Relaxed structures from a DFT study of these cases:
- the reaction Hf* + PEt3(g) → Hf(PEt3)* at a top Hf atom (originally bonded to 6 F; already out on the surface, 6.3 Å from its lattice site) on fluorinated monoclinic HfO2(-111), with 18.3 F per nm²
- the reaction Hf(PEt3)* + 4 F* → Hf vacancy + HfF4(PEt3)(g) at a top Hf atom (originally bonded to 6 F; already out on the surface, 6.3 Å from its lattice site) on fluorinated monoclinic HfO2(-111), with 18.3 F per nm²
- the reaction Hf* + 4 F* → Hf vacancy + HfF4(g) at a top Hf atom (originally bonded to 6 F; already out on the surface, 6.3 Å from its lattice site) on fluorinated monoclinic HfO2(-111), with 18.3 F per nm²
- the reaction Hf* + 4 F* + PEt3(g) → Hf vacancy + HfF4(PEt3)(g) at a top Hf atom (originally bonded to 6 F; already out on the surface, 6.3 Å from its lattice site) on fluorinated monoclinic HfO2(-111), with 18.3 F per nm²
- a top Hf atom (originally bonded to 6 F; already out on the surface, 6.3 Å from its lattice site) carrying 1 PEt3 on fluorinated monoclinic HfO2(-111), with 18.3 F per nm²

They can include metastable forms and reference structures, such as a clean host or a free molecule. Learned potentials proposed many of the starting structures, and made any amorphous part.

A slab (C6F48H15Hf36O48P), relaxed in r2SCAN+rVV10 with the first 48 atoms held:
154
Lattice="11.8704 0 0 -4.9449 11.0328 0 0 0 30" pbc="T T F"
F 9.338 1.95 6.002
F 3.736 5.632 6
F -1.868 9.308 6
F 6.496 1.331 6.55
F 0.893 5.012 6.549
F 7.156 8.689 6.55
F 2.478 2.904 6.79
F 8.741 6.584 6.793
F 3.136 10.257 6.793
F -0.059 2.375 6.91
F 6.208 6.051 6.912
F 0.603 9.726 6.913
F 7.902 3.656 7.112
F 2.297 7.333 7.113
F -3.308 11.009 7.113
F 10.588 0.273 7.436
F 4.982 3.952 7.436
F -0.624 7.63 7.437
O 4.238 0.622 7.831
Hf 9.644 2.478 7.787
O -1.368 4.301 7.831
Hf 4.039 6.155 7.787
O 4.898 7.978 7.832
Hf -1.566 9.832 7.787
Hf 6.326 0.195 8.047
Hf 0.721 3.875 8.045
Hf 6.986 7.552 8.046
Hf 3.796 2.488 8.232
Hf -1.809 6.166 8.234
Hf 4.457 9.844 8.233
F 8.348 0.873 8.5
F 2.743 4.551 8.499
F -2.862 8.229 8.502
Hf 0.484 0.349 8.714
Hf 6.749 4.027 8.713
Hf 1.143 7.705 8.713
F 1.806 2.053 8.871
O 5.873 2.157 8.941
F 8.072 5.729 8.873
O 0.267 5.835 8.941
F 2.467 9.407 8.875
O 6.533 9.512 8.942
O -0.677 2.062 9.205
O 5.588 5.74 9.205
O -0.017 9.419 9.206
O 8.494 3.226 9.455
O 2.889 6.904 9.455
O -2.716 10.583 9.456
O 3.801 2.9 10.195
O -1.79 6.575 10.176
O 4.48 10.287 10.16
O 6.594 0.221 10.501
O 1.02 3.874 10.539
O 7.264 7.564 10.478
O 0.215 0.258 10.82
O 6.476 3.937 10.819
O 0.875 7.592 10.815
Hf 5.481 1.999 11.149
Hf -0.1 5.653 11.123
Hf 6.148 9.332 11.1
O 4.85 7.776 11.214
O 4.209 0.413 11.301
Hf -0.269 2.325 11.325
O -1.393 4.106 11.281
Hf 5.973 6.004 11.288
Hf 0.367 9.67 11.264
O 9.653 1.697 11.546
Hf 8.537 3.478 11.5
O 4.028 5.359 11.548
Hf 2.934 7.141 11.488
O -1.595 9.042 11.484
Hf -2.686 10.825 11.5
Hf 8.367 0.136 11.698
Hf -2.836 7.48 11.709
Hf 2.794 3.754 11.804
O 2.416 9.208 11.943
O 8.031 5.537 11.971
O 1.766 1.815 12.065
O 7.273 1.934 12.35
O -3.986 9.249 12.343
O 1.645 5.572 12.399
O 5.055 10.165 12.638
O 4.43 2.825 12.712
O -1.124 6.595 12.66
O 6.061 6.422 13.318
O 0.353 9.784 13.323
O -0.203 2.669 13.374
O 8.876 3.758 13.618
O 3.242 7.405 13.59
O -2.361 10.939 13.598
O 2.994 10.971 13.802
O -3.211 7.323 13.868
F 0.044 0.082 13.957
O 2.374 3.558 13.981
F 6.421 3.806 13.963
Hf 7.728 5.494 14.041
Hf 2.135 9.115 14.02
Hf 1.467 1.698 14.168
F 5.618 1.153 14.315
F 0.834 7.362 14.346
F -0.187 5.037 14.43
F 6.146 8.729 14.469
O 4.122 5.222 14.642
Hf 2.09 5.566 14.571
Hf -3.635 9.353 14.591
Hf 4.99 10.677 14.63
O 9.69 1.58 14.682
Hf 7.609 1.945 14.655
Hf -1.229 7.01 14.687
Hf 4.512 3.3 14.846
Hf -1.394 3.388 15.012
O -1.634 8.92 15.002
Hf -0.683 10.669 14.978
Hf 4.871 7.056 15.062
F 3.363 1.595 15.186
F -2.443 5.469 15.395
F 3.829 9.12 15.358
F 0.31 2.302 15.746
F 6.58 5.815 15.674
F 1.093 9.668 15.669
F -3.312 11.017 15.777
F 2.885 6.917 15.944
F 6.122 2.708 16.001
F 8.508 3.299 15.963
F 7.794 0.694 16.144
F 1.449 4.819 16.189
F 7.971 8.36 16.203
F 5.949 10.562 16.288
F -0.527 6.798 16.463
F 3.77 3.559 16.593
F -0.677 10.958 16.847
F 5.23 7.51 16.859
H 7.934 5.233 17.532
H 9.145 1.774 17.767
P -1.169 3.622 17.796
H 1.2 3.263 17.888
H 10.799 1.251 17.981
C 10.06 1.981 18.324
H 0.871 5.81 18.258
C 8.206 4.843 18.509
H -1.736 5.837 18.479
C 0.487 3.687 18.593
H 7.781 3.842 18.595
C -2.154 4.858 18.724
C 0.948 5.069 19.051
H 7.727 5.479 19.253
H 0.438 3.006 19.446
H 1.996 5.015 19.351
C 9.8 1.822 19.82
H -1.917 4.672 19.776
H 0.373 5.42 19.909
H 9.505 0.793 20.027
H 8.993 2.472 20.159
H 10.683 2.037 20.423

A slab (C6F48H15Hf36O48P), relaxed in r2SCAN+rVV10 with the first 48 atoms held:
154
Lattice="11.8704 0 0 -4.9449 11.0328 0 0 0 30" pbc="T T F"
F 9.338 1.95 6.002
F 3.736 5.632 6
F -1.868 9.308 6
F 6.496 1.331 6.55
F 0.893 5.012 6.549
F 7.156 8.689 6.55
F 2.478 2.904 6.79
F 8.741 6.584 6.793
F 3.136 10.257 6.793
F -0.059 2.375 6.91
F 6.208 6.051 6.912
F 0.603 9.726 6.913
F 7.902 3.656 7.112
F 2.297 7.333 7.113
F -3.308 11.009 7.113
F 10.588 0.273 7.436
F 4.982 3.952 7.436
F -0.624 7.63 7.437
O 4.238 0.622 7.831
Hf 9.644 2.478 7.787
O -1.368 4.301 7.831
Hf 4.039 6.155 7.787
O 4.898 7.978 7.832
Hf -1.566 9.832 7.787
Hf 6.326 0.195 8.047
Hf 0.721 3.875 8.045
Hf 6.986 7.552 8.046
Hf 3.796 2.488 8.232
Hf -1.809 6.166 8.234
Hf 4.457 9.844 8.233
F 8.348 0.873 8.5
F 2.743 4.551 8.499
F -2.862 8.229 8.502
Hf 0.484 0.349 8.714
Hf 6.749 4.027 8.713
Hf 1.143 7.705 8.713
F 1.806 2.053 8.871
O 5.873 2.157 8.941
F 8.072 5.729 8.873
O 0.267 5.835 8.941
F 2.467 9.407 8.875
O 6.533 9.512 8.942
O -0.677 2.062 9.205
O 5.588 5.74 9.205
O -0.017 9.419 9.206
O 8.494 3.226 9.455
O 2.889 6.904 9.455
O -2.716 10.583 9.456
O 3.799 2.902 10.195
O -1.79 6.574 10.175
O 4.48 10.288 10.158
O 6.591 0.22 10.497
O 1.019 3.873 10.539
O 7.265 7.561 10.477
O 0.216 0.259 10.82
O 6.476 3.938 10.819
O 0.876 7.593 10.815
Hf -0.098 5.651 11.12
Hf 6.149 9.331 11.095
Hf 5.478 2.001 11.151
O 4.854 7.775 11.216
O 4.208 0.413 11.303
Hf -0.27 2.325 11.327
O -1.393 4.105 11.283
Hf 5.974 6.001 11.289
Hf 0.368 9.67 11.264
Hf 8.536 3.476 11.5
O 4.03 5.359 11.548
Hf 2.935 7.14 11.49
O -1.594 9.042 11.488
Hf -2.686 10.826 11.501
O 9.652 1.696 11.55
Hf 8.361 0.138 11.695
Hf -2.838 7.479 11.709
Hf 2.794 3.758 11.807
O 2.418 9.21 11.944
O 8.035 5.533 11.974
O 1.764 1.819 12.069
O 7.268 1.934 12.344
O -3.985 9.249 12.338
O 1.648 5.573 12.397
O 5.053 10.167 12.628
O 4.427 2.828 12.714
O -1.125 6.59 12.655
O 6.059 6.403 13.321
O 0.36 9.79 13.322
O -0.213 2.665 13.378
O 8.871 3.741 13.621
O 3.255 7.41 13.587
O -2.363 10.94 13.598
O 3.002 10.98 13.805
F 0.046 0.091 13.932
O -3.214 7.324 13.868
O 2.372 3.566 13.986
F 6.419 3.804 13.97
Hf 7.73 5.489 14.045
Hf 2.144 9.117 14.023
Hf 1.467 1.704 14.17
F 5.622 1.157 14.315
F 0.839 7.369 14.307
F -0.163 5.036 14.433
F 6.15 8.713 14.434
Hf 2.084 5.572 14.586
Hf -3.642 9.359 14.592
Hf 5.002 10.678 14.608
O 9.692 1.579 14.735
Hf 7.605 1.951 14.671
O 4.117 5.227 14.667
Hf -1.222 7.022 14.669
Hf 4.506 3.303 14.851
Hf -1.397 3.395 15.014
O -1.641 8.926 14.997
Hf -0.68 10.67 14.971
Hf 4.874 7.059 15.06
F 3.366 1.593 15.177
F -2.41 5.461 15.366
F 3.843 9.132 15.353
F 6.6 5.827 15.684
F 1.093 9.66 15.667
F 1.618 0.005 15.768
F 0.333 2.348 15.751
F 2.872 6.95 15.934
F 6.109 2.711 16.007
F 8.485 3.329 15.972
F 7.756 0.707 16.161
F 1.464 4.842 16.22
F 7.968 8.368 16.205
F 5.995 10.496 16.243
F -0.482 6.824 16.428
F 3.753 3.542 16.595
F -0.684 10.951 16.841
F 5.224 7.511 16.86
H 9.497 1.424 17.547
H 8.521 5.995 17.532
P -1.239 3.535 17.806
H 11.205 1.22 17.87
H 1.137 3.472 18.028
C 10.313 1.762 18.189
H 0.607 5.957 18.26
H -1.906 6.457 18.43
C 9.052 5.865 18.473
H 8.41 3.804 18.606
C 0.345 3.837 18.683
C 9.319 4.391 18.764
C 0.618 5.276 19.107
H 8.413 6.281 19.253
C 9.972 1.438 19.642
H 0.327 3.183 19.559
H 1.605 5.332 19.569
H 9.949 0.354 19.767
H 9.6 4.251 19.814
H -0.112 5.622 19.842
H 8.992 1.824 19.921
H 10.706 1.835 20.344

A slab (C6F48H15Hf36O48P), relaxed in r2SCAN+rVV10 with the first 48 atoms held:
154
Lattice="11.8704 0 0 -4.9449 11.0328 0 0 0 30" pbc="T T F"
F 9.338 1.95 6.002
F 3.736 5.632 6
F -1.868 9.308 6
F 6.496 1.331 6.55
F 0.893 5.012 6.549
F 7.156 8.689 6.55
F 2.478 2.904 6.79
F 8.741 6.584 6.793
F 3.136 10.257 6.793
F -0.059 2.375 6.91
F 6.208 6.051 6.912
F 0.603 9.726 6.913
F 7.902 3.656 7.112
F 2.297 7.333 7.113
F -3.308 11.009 7.113
F 10.588 0.273 7.436
F 4.982 3.952 7.436
F -0.624 7.63 7.437
O 4.238 0.622 7.831
Hf 9.644 2.478 7.787
O -1.368 4.301 7.831
Hf 4.039 6.155 7.787
O 4.898 7.978 7.832
Hf -1.566 9.832 7.787
Hf 6.326 0.195 8.047
Hf 0.721 3.875 8.045
Hf 6.986 7.552 8.046
Hf 3.796 2.488 8.232
Hf -1.809 6.166 8.234
Hf 4.457 9.844 8.233
F 8.348 0.873 8.5
F 2.743 4.551 8.499
F -2.862 8.229 8.502
Hf 0.484 0.349 8.714
Hf 6.749 4.027 8.713
Hf 1.143 7.705 8.713
F 1.806 2.053 8.871
O 5.873 2.157 8.941
F 8.072 5.729 8.873
O 0.267 5.835 8.941
F 2.467 9.407 8.875
O 6.533 9.512 8.942
O -0.677 2.062 9.205
O 5.588 5.74 9.205
O -0.017 9.419 9.206
O 8.494 3.226 9.455
O 2.889 6.904 9.455
O -2.716 10.583 9.456
O 3.799 2.9 10.196
O -1.79 6.575 10.175
O 4.481 10.288 10.158
O 6.592 0.22 10.5
O 1.02 3.873 10.538
O 7.264 7.563 10.477
O 0.216 0.26 10.82
O 6.477 3.938 10.819
O 0.874 7.591 10.815
Hf -0.096 5.65 11.121
Hf 6.145 9.333 11.099
Hf 5.479 2.001 11.151
O 4.851 7.774 11.214
O 4.209 0.413 11.305
Hf -0.269 2.326 11.328
O -1.394 4.106 11.284
Hf 5.972 6.003 11.287
Hf 0.368 9.67 11.262
O 9.653 1.698 11.546
Hf 8.537 3.477 11.501
O 4.03 5.357 11.548
Hf 2.934 7.137 11.49
O -1.595 9.042 11.485
Hf -2.686 10.827 11.5
Hf 8.365 0.137 11.695
Hf -2.838 7.48 11.704
Hf 2.795 3.755 11.809
O 2.417 9.206 11.94
O 8.033 5.537 11.972
O 1.767 1.817 12.069
O 7.272 1.937 12.347
O -3.987 9.251 12.339
O 1.647 5.569 12.4
O 5.05 10.165 12.633
O 4.431 2.825 12.715
O -1.127 6.589 12.655
O 6.057 6.415 13.32
O 0.355 9.784 13.32
O -0.198 2.683 13.375
O 8.863 3.747 13.628
O 3.25 7.404 13.588
O -2.364 10.941 13.599
O 2.992 10.976 13.793
F 0.039 0.09 13.945
O -3.215 7.329 13.867
O 2.381 3.561 13.99
F 6.418 3.81 13.97
Hf 7.728 5.497 14.04
Hf 2.14 9.114 14.017
Hf 1.466 1.703 14.171
F 5.629 1.154 14.318
F 0.839 7.366 14.315
F -0.164 5.04 14.441
F 6.144 8.728 14.456
Hf 2.084 5.564 14.592
Hf -3.641 9.363 14.584
Hf 4.983 10.685 14.623
O 9.706 1.59 14.669
Hf 7.623 1.952 14.655
O 4.12 5.222 14.669
Hf -1.226 7.024 14.667
Hf 4.518 3.299 14.854
Hf -1.387 3.397 15.026
O -1.641 8.927 14.999
Hf -0.678 10.67 14.971
Hf 4.871 7.059 15.06
F 3.369 1.593 15.179
F -2.417 5.461 15.364
F 3.83 9.12 15.351
F 6.599 5.827 15.681
F 1.098 9.672 15.664
F 1.612 0.008 15.768
F 0.321 2.339 15.753
F 2.87 6.936 15.94
F 6.144 2.699 16.001
F 8.534 3.289 15.992
F 7.853 0.68 16.131
F 1.476 4.812 16.223
F 7.962 8.388 16.207
F 5.945 10.541 16.273
F -0.493 6.822 16.427
F 3.795 3.536 16.608
F -0.689 10.947 16.842
F 5.223 7.509 16.86
H 8.465 6.053 17.468
H 9.736 1.399 17.612
H 0.439 1.022 17.822
P -1.203 3.632 17.832
H 0.672 6.116 18.175
H 1.151 3.608 18.263
C 10.368 1.878 18.363
C 8.972 5.928 18.421
H -2.007 6.552 18.412
H 8.399 3.845 18.514
C -0.265 1.032 18.651
C 9.279 4.462 18.712
H 11.301 0 18.821
C 0.307 4.057 18.789
C 0.574 5.528 19.082
H 8.296 6.315 19.184
H 9.751 1.952 19.265
H 0.257 1.38 19.541
H 1.506 5.611 19.642
H 0.189 3.513 19.732
H -0.217 5.964 19.694
H 9.523 4.323 19.772

A slab (C6F48H15Hf36O48P), relaxed in r2SCAN+rVV10 with the first 48 atoms held:
154
Lattice="11.8704 0 0 -4.9449 11.0328 0 0 0 30" pbc="T T F"
F 9.338 1.95 6.002
F 3.736 5.632 6
F -1.868 9.308 6
F 6.496 1.331 6.55
F 0.893 5.012 6.549
F 7.156 8.689 6.55
F 2.478 2.904 6.79
F 8.741 6.584 6.793
F 3.136 10.257 6.793
F -0.059 2.375 6.91
F 6.208 6.051 6.912
F 0.603 9.726 6.913
F 7.902 3.656 7.112
F 2.297 7.333 7.113
F -3.308 11.009 7.113
F 10.588 0.273 7.436
F 4.982 3.952 7.436
F -0.624 7.63 7.437
O 4.238 0.622 7.831
Hf 9.644 2.478 7.787
O -1.368 4.301 7.831
Hf 4.039 6.155 7.787
O 4.898 7.978 7.832
Hf -1.566 9.832 7.787
Hf 6.326 0.195 8.047
Hf 0.721 3.875 8.045
Hf 6.986 7.552 8.046
Hf 3.796 2.488 8.232
Hf -1.809 6.166 8.234
Hf 4.457 9.844 8.233
F 8.348 0.873 8.5
F 2.743 4.551 8.499
F -2.862 8.229 8.502
Hf 0.484 0.349 8.714
Hf 6.749 4.027 8.713
Hf 1.143 7.705 8.713
F 1.806 2.053 8.871
O 5.873 2.157 8.941
F 8.072 5.729 8.873
O 0.267 5.835 8.941
F 2.467 9.407 8.875
O 6.533 9.512 8.942
O -0.677 2.062 9.205
O 5.588 5.74 9.205
O -0.017 9.419 9.206
O 8.494 3.226 9.455
O 2.889 6.904 9.455
O -2.716 10.583 9.456
O 3.809 2.938 10.179
O -1.787 6.559 10.173
O 4.471 10.271 10.17
O 6.585 0.211 10.467
O 1.003 3.872 10.532
O 7.279 7.564 10.467
O 0.221 0.24 10.81
O 6.477 3.94 10.82
O 0.874 7.605 10.821
Hf 5.463 1.993 11.112
Hf -0.069 5.637 11.109
Hf 6.166 9.331 11.093
O 4.876 7.786 11.209
O 4.195 0.415 11.262
Hf -0.297 2.288 11.315
Hf 5.977 6.002 11.288
Hf 0.362 9.677 11.3
O -1.384 4.085 11.367
O 9.574 1.691 11.484
Hf 8.528 3.488 11.503
O 4.049 5.372 11.549
Hf 2.937 7.155 11.519
O -1.582 9.034 11.545
Hf -2.679 10.822 11.5
Hf 8.337 0.12 11.674
Hf -2.85 7.459 11.692
Hf 2.772 3.8 11.778
O 1.83 1.838 11.974
O 8.026 5.54 11.995
O 2.387 9.239 11.978
O 7.2 1.902 12.318
O 1.684 5.595 12.354
O -3.992 9.239 12.362
O -1.158 6.534 12.618
O 5.134 10.261 12.646
O 4.432 2.829 12.705
O -0.344 2.066 13.292
O 6.01 6.333 13.346
O 0.423 10.035 13.372
O 3.439 7.609 13.54
O -2.391 10.951 13.627
O 8.612 3.659 13.655
O -3.202 7.261 13.826
O 2.269 3.551 13.934
O 3.065 11.031 13.869
Hf 1.385 1.692 14.039
F 0.841 7.424 13.981
Hf 7.694 5.449 14.107
Hf 2.137 9.119 14.083
F 6.276 3.781 14.273
F -0.093 4.904 14.26
Hf 7.74 2.044 14.469
F -4.74 10.908 14.456
Hf -1.179 6.768 14.581
F 6.116 8.718 14.587
Hf -3.485 9.179 14.609
Hf 5.052 10.67 14.6
F 5.646 1.354 14.698
Hf 4.311 3.288 14.747
O 3.889 5.228 14.797
Hf 1.79 5.489 14.857
O -1.445 8.725 14.907
Hf 4.8 7.004 15.013
Hf -0.733 10.648 15.093
O 9.556 1.472 15.255
F 3.22 1.632 15.307
F 9.329 5.537 15.462
F 3.816 9.297 15.464
F 6.55 5.901 15.712
F 1.079 9.598 15.736
F 2.617 7.136 15.788
F 0.497 2.029 15.896
F -2.724 10.519 16
F 0.163 6.443 16.072
F 7.969 8.242 16.217
F 7.449 2.647 16.261
F 1.828 4.389 16.396
F 4.85 3.289 16.571
F 5.826 10.768 16.559
F 4.55 0.114 16.902
F 4.963 7.464 16.856
Hf 10.659 1.83 17.083
F 10.169 3.641 17.263
H 6.779 0.71 17.593
H 2.799 10.271 17.576
C 7.348 0.025 18.225
H 7.814 3.851 18.438
F -0.073 1.566 18.579
H 6.395 2.862 18.743
H 5.942 9.703 18.731
H 0.664 9.948 18.809
P 8.788 0.949 18.856
H 4.355 8.991 18.98
C 7.265 3.32 19.214
C 1.498 10.454 19.294
C 5.154 9.551 19.467
H 6.023 0.19 19.943
C 8.146 2.295 19.919
H 6.907 4.054 19.937
H 2.028 9.728 19.911
C 4.664 10.87 20.057
H 5.559 8.92 20.259
H 9.028 2.773 20.357
H 10.443 0.407 20.475
H 7.61 1.813 20.743
H 3.948 10.698 20.866

A slab (C6F48H15Hf36O48P), relaxed in r2SCAN+rVV10 with the first 48 atoms held:
154
Lattice="11.8704 0 0 -4.9449 11.0328 0 0 0 30" pbc="T T F"
F 9.338 1.95 6.002
F 3.736 5.632 6
F -1.868 9.308 6
F 6.496 1.331 6.55
F 0.893 5.012 6.549
F 7.156 8.689 6.55
F 2.478 2.904 6.79
F 8.741 6.584 6.793
F 3.136 10.257 6.793
F -0.059 2.375 6.91
F 6.208 6.051 6.912
F 0.603 9.726 6.913
F 7.902 3.656 7.112
F 2.297 7.333 7.113
F -3.308 11.009 7.113
F 10.588 0.273 7.436
F 4.982 3.952 7.436
F -0.624 7.63 7.437
O 4.238 0.622 7.831
Hf 9.644 2.478 7.787
O -1.368 4.301 7.831
Hf 4.039 6.155 7.787
O 4.898 7.978 7.832
Hf -1.566 9.832 7.787
Hf 6.326 0.195 8.047
Hf 0.721 3.875 8.045
Hf 6.986 7.552 8.046
Hf 3.796 2.488 8.232
Hf -1.809 6.166 8.234
Hf 4.457 9.844 8.233
F 8.348 0.873 8.5
F 2.743 4.551 8.499
F -2.862 8.229 8.502
Hf 0.484 0.349 8.714
Hf 6.749 4.027 8.713
Hf 1.143 7.705 8.713
F 1.806 2.053 8.871
O 5.873 2.157 8.941
F 8.072 5.729 8.873
O 0.267 5.835 8.941
F 2.467 9.407 8.875
O 6.533 9.512 8.942
O -0.677 2.062 9.205
O 5.588 5.74 9.205
O -0.017 9.419 9.206
O 8.494 3.226 9.455
O 2.889 6.904 9.455
O -2.716 10.583 9.456
O 3.786 2.918 10.19
O -1.797 6.563 10.175
O 4.483 10.297 10.165
O 6.587 0.208 10.475
O 0.999 3.848 10.506
O 7.279 7.557 10.477
O 0.214 0.256 10.806
O 6.484 3.946 10.813
O 0.869 7.617 10.814
Hf 5.458 2.003 11.112
Hf -0.071 5.642 11.105
Hf 6.155 9.315 11.079
O 4.871 7.773 11.187
O 4.196 0.42 11.269
Hf -0.271 2.302 11.252
O -1.374 4.082 11.329
Hf 5.969 5.989 11.282
Hf 0.364 9.676 11.297
Hf 8.543 3.498 11.523
Hf 2.921 7.134 11.501
O -1.584 9.037 11.54
Hf -2.678 10.845 11.499
O 9.648 1.69 11.589
O 4.042 5.358 11.552
Hf 8.344 0.125 11.693
Hf -2.849 7.458 11.716
Hf 2.763 3.79 11.837
O 8.01 5.54 12.026
O 2.411 9.239 11.969
O 1.749 1.83 12.066
O 7.225 1.913 12.282
O 1.668 5.59 12.275
O -3.977 9.257 12.325
O -1.157 6.542 12.632
O 5.1 10.18 12.638
O 4.455 2.847 12.703
F -0.254 2.478 13.337
O 5.957 6.305 13.348
O 0.443 9.982 13.368
O 3.435 7.553 13.512
O 8.714 3.659 13.631
O -2.291 10.885 13.605
O 8.047 0.026 13.884
O -3.221 7.324 13.87
O 2.322 3.625 13.992
F 0.879 7.417 14.045
Hf 7.664 5.379 14.124
Hf 2.186 9.135 14.063
Hf 1.451 1.634 14.232
O 0.197 0.006 14.272
F -0.05 4.965 14.314
Hf 7.681 2.101 14.452
O 6.426 3.771 14.525
F 6.207 8.691 14.518
Hf -3.5 9.333 14.48
F 5.664 1.29 14.631
Hf -1.185 6.806 14.598
Hf 5.196 10.692 14.564
Hf 4.482 3.341 14.774
F 9.745 1.579 14.908
Hf 4.801 7.033 14.92
O 3.948 5.258 14.969
Hf 1.808 5.452 15.027
O -1.48 8.752 15.016
Hf -0.667 10.633 15.082
F 3.336 1.617 15.181
F 3.93 9.213 15.343
F 9.331 5.539 15.467
F 6.625 6.178 15.726
F 1.157 9.637 15.727
F 2.691 7.163 15.841
F 0.69 2.213 15.877
F -2.773 10.679 15.936
F 0.129 6.488 16.138
F 7.65 1.943 16.347
F 7.824 8.603 16.383
F 1.859 4.51 16.64
F 5.817 10.385 16.57
F 4.721 3.135 16.655
F 4.517 0.052 16.922
F 5.124 7.71 16.901
H 2.072 1.152 17.707
Hf 6.444 8.903 17.96
H -1.677 9.477 18.065
H -0.391 1.581 18.241
H 0.625 2.993 18.466
C 1.687 1.142 18.726
C 0.422 1.991 18.841
F 7.198 7.448 18.902
C -1.938 9.551 19.122
F 5.207 9.546 19.238
P -3.536 10.433 19.19
H 2.481 1.529 19.371
H 4.4 0.138 19.5
H -2.145 8.533 19.468
H 0.095 9.57 19.826
H 0.081 2.072 19.874
C -0.798 10.192 19.905
H -1.039 10.297 20.964
C -3.984 10.526 20.968
H 6.905 11.005 21.01
H 7.132 8.5 21.232
H 1.672 0.176 21.444
H -3.045 8.693 21.674
C -4.019 9.182 21.686
H 7.564 9.325 22.728

A slab (C6F48H15Hf36O48P), relaxed in r2SCAN+rVV10 with the first 48 atoms held:
154
Lattice="11.8704 0 0 -4.9449 11.0328 0 0 0 30" pbc="T T F"
F 9.338 1.95 6.002
F 3.736 5.632 6
F -1.868 9.308 6
F 6.496 1.331 6.55
F 0.893 5.012 6.549
F 7.156 8.689 6.55
F 2.478 2.904 6.79
F 8.741 6.584 6.793
F 3.136 10.257 6.793
F -0.059 2.375 6.91
F 6.208 6.051 6.912
F 0.603 9.726 6.913
F 7.902 3.656 7.112
F 2.297 7.333 7.113
F -3.308 11.009 7.113
F 10.588 0.273 7.436
F 4.982 3.952 7.436
F -0.624 7.63 7.437
O 4.238 0.622 7.831
Hf 9.644 2.478 7.787
O -1.368 4.301 7.831
Hf 4.039 6.155 7.787
O 4.898 7.978 7.832
Hf -1.566 9.832 7.787
Hf 6.326 0.195 8.047
Hf 0.721 3.875 8.045
Hf 6.986 7.552 8.046
Hf 3.796 2.488 8.232
Hf -1.809 6.166 8.234
Hf 4.457 9.844 8.233
F 8.348 0.873 8.5
F 2.743 4.551 8.499
F -2.862 8.229 8.502
Hf 0.484 0.349 8.714
Hf 6.749 4.027 8.713
Hf 1.143 7.705 8.713
F 1.806 2.053 8.871
O 5.873 2.157 8.941
F 8.072 5.729 8.873
O 0.267 5.835 8.941
F 2.467 9.407 8.875
O 6.533 9.512 8.942
O -0.677 2.062 9.205
O 5.588 5.74 9.205
O -0.017 9.419 9.206
O 8.494 3.226 9.455
O 2.889 6.904 9.455
O -2.716 10.583 9.456
O 3.792 2.912 10.183
O -1.796 6.569 10.183
O 4.485 10.298 10.163
O 6.596 0.198 10.475
O 1.007 3.874 10.524
O 7.27 7.557 10.489
O 0.207 0.255 10.805
O 6.482 3.949 10.813
O 0.878 7.612 10.822
Hf 5.47 1.997 11.106
Hf -0.099 5.659 11.138
Hf 6.161 9.315 11.08
O 4.855 7.78 11.207
O 4.202 0.418 11.256
Hf -0.264 2.309 11.255
O -1.38 4.085 11.306
Hf 5.968 5.996 11.286
Hf 0.362 9.676 11.294
Hf 8.543 3.503 11.522
O 4.023 5.361 11.544
Hf 2.923 7.137 11.494
O -1.579 9.043 11.54
Hf -2.679 10.855 11.499
O 9.663 1.69 11.614
Hf 8.353 0.125 11.691
Hf -2.828 7.455 11.747
Hf 2.773 3.768 11.815
O 1.742 1.834 12.045
O 8.006 5.544 12.021
O 2.424 9.231 11.987
O 7.233 1.909 12.274
O -3.969 9.264 12.32
O 1.647 5.593 12.365
O 5.081 10.158 12.635
O 4.474 2.837 12.685
O -1.154 6.543 12.671
F -0.208 2.597 13.334
O 5.954 6.348 13.338
O 0.44 9.98 13.361
O 8.714 3.669 13.615
O 3.305 7.434 13.563
O -2.296 10.934 13.59
O 8.048 0.034 13.886
O 2.375 3.623 13.941
O -3.252 7.334 13.893
Hf 7.646 5.385 14.113
Hf 2.168 9.152 14.068
O 0.171 0.057 14.195
Hf 1.443 1.664 14.248
F 0.828 7.449 14.241
Hf 7.692 2.11 14.442
O 6.438 3.768 14.518
F -0.041 5.112 14.525
F 6.209 8.715 14.509
Hf -3.521 9.37 14.462
F 5.663 1.3 14.618
Hf 5.194 10.718 14.55
Hf 1.963 5.572 14.704
Hf -1.265 6.833 14.727
Hf 4.5 3.329 14.768
F 9.759 1.611 14.869
O 4.044 5.254 14.918
Hf 4.822 7.06 14.961
O -1.541 8.833 14.963
Hf -0.687 10.663 15.064
F 3.331 1.636 15.195
F 3.944 9.195 15.294
F 9.23 5.505 15.487
F 6.598 6.184 15.729
F 1.169 9.72 15.722
F 0.694 2.219 15.897
F 2.777 7.134 15.891
F -2.865 10.759 15.898
F 7.661 1.91 16.333
F 1.772 4.734 16.382
F 7.829 8.625 16.373
F -0.404 6.843 16.451
F 5.827 10.416 16.536
F 4.74 3.137 16.65
F 4.446 0.031 16.919
F 5.164 7.774 16.912
H 2.292 1.073 17.722
Hf 6.489 8.971 17.971
H -1.632 9.276 17.976
H -0.131 1.624 18.354
H 0.972 2.973 18.548
C 1.937 1.06 18.749
C 0.729 1.979 18.924
F 7.131 7.473 18.923
C -1.854 9.358 19.04
F 5.286 9.709 19.227
P -3.377 10.358 19.178
H 2.773 1.38 19.378
H -2.131 8.353 19.374
H -0.325 10.852 19.409
H 0.191 9.195 19.679
C -0.643 9.887 19.799
H 0.435 2.07 19.97
H -0.844 9.985 20.868
C -3.768 10.438 20.971
H -4.717 10.973 21.052
H 7.235 8.457 21.236
H 1.942 0.036 21.434
H -2.918 8.54 21.617
C -3.86 9.087 21.671
H -4.099 9.232 22.725
